Calculated properties

| Crystal | Space group | Method | Result |
|---|---|---|---|
| CaNiZn | #74 | PET-OMat-S (machine-learned potential) | shear modulus (Hill average) 26.59 GPa; Young's modulus (Hill average) 70.14 GPa; Poisson's ratio (Hill average) 0.319; longitudinal speed of sound in a polycrystal 4.408 km/s; transverse speed of sound in a polycrystal 2.272 km/s; elastic Debye temperature 291.0 K |
| YTaB$_{4}$ | #191 | PET-OMat-S (machine-learned potential) | shear modulus (Hill average) 211.1 GPa; Young's modulus (Hill average) 477.9 GPa; elastic constant C11 516.7 GPa; elastic constant C12 45.36 GPa; elastic constant C13 114.5 GPa; elastic constant C33 372.5 GPa |
| NbCoGa$_{2}$ | #123 | PET-OMat-S (machine-learned potential) | shear modulus (Hill average) 65.62 GPa; Young's modulus (Hill average) 172.1 GPa; elastic constant C11 234.9 GPa; elastic constant C12 100.3 GPa; elastic constant C13 125.9 GPa; elastic constant C33 197.1 GPa |
| NiCo$_{2}$Ga$_{3}$ | #123 | PET-OMat-S (machine-learned potential) | shear modulus (Hill average) 54.21 GPa; Young's modulus (Hill average) 146.4 GPa; elastic constant C11 222.7 GPa; elastic constant C12 116.9 GPa; elastic constant C13 153.5 GPa; elastic constant C33 178.7 GPa |
| In$_{7}$P$_{5}$As$_{2}$ | #160 | PBEsol | shear modulus (Hill average) 30.18 GPa; Young's modulus (Hill average) 78.08 GPa; elastic constant C11 109.8 GPa; elastic constant C12 43.38 GPa; elastic constant C13 35.95 GPa; elastic constant C33 117.0 GPa |
| W$_{3}$Mo$_{6}$Mn$_{2}$Cr | #44 | MACE-MPA-0 (machine-learned potential) | shear modulus (Hill average) 111.4 GPa; Young's modulus (Hill average) 294.7 GPa; highest zone-centre vibration of the computed cell 263.5 cm⁻¹; energy of mixing from WMo2Cr and WMo2Mn in the F-43m structure -5.472 meV/atom; Poisson's ratio (Hill average) 0.322; longitudinal speed of sound in a polycrystal 5.949 km/s |
| CoNiCu | #44 | EAM (force field) | shear modulus (Hill average) 71.33 GPa; Young's modulus (Hill average) 186.6 GPa; Poisson's ratio (Hill average) 0.308; longitudinal speed of sound in a polycrystal 5.374 km/s; transverse speed of sound in a polycrystal 2.830 km/s; elastic Debye temperature 420.3 K |
| Sc$_{2}$WB$_{6}$ | #191 | PET-OMAD-S (machine-learned potential) | shear modulus (Hill average) 210.7 GPa; Young's modulus (Hill average) 480.3 GPa; elastic constant C11 556.7 GPa; elastic constant C12 31.91 GPa; elastic constant C13 125.0 GPa; elastic constant C33 342.3 GPa |
| HfZrCSi | #31 | PET-MAD-S 1.6 (machine-learned potential) | shear modulus (Hill average) 75.73 GPa; Young's modulus (Hill average) 186.7 GPa; Poisson's ratio (Hill average) 0.232; longitudinal speed of sound in a polycrystal 5.292 km/s; transverse speed of sound in a polycrystal 3.125 km/s; elastic Debye temperature 404.2 K |
| LiTlSSe | #24 | MACE-MPA-0 (machine-learned potential) | shear modulus (Hill average) 12.94 GPa; Young's modulus (Hill average) 33.51 GPa; Poisson's ratio (Hill average) 0.295; longitudinal speed of sound in a polycrystal 2.958 km/s; transverse speed of sound in a polycrystal 1.594 km/s; elastic Debye temperature 178.2 K |
| Ti3Ru3IrRh2Al3 | Imm2 | PBEsol | shear modulus (Hill average) 131.9 GPa; Young's modulus (Hill average) 332.9 GPa; highest zone-centre vibration of the computed cell 367.0 cm⁻¹; energy of mixing from TiRuRhAl and TiRuIrAl in the F-43m structure 0.397 meV/atom; Poisson's ratio (Hill average) 0.262; longitudinal speed of sound in a polycrystal 6.611 km/s |
| lithium sodium sulfate | #82 | LDA | shear modulus (Hill average) 8.88 GPa; Young's modulus (Hill average) 25.09 GPa; elastic constant C11 67.68 GPa; elastic constant C12 42.79 GPa; elastic constant C13 42.23 GPa |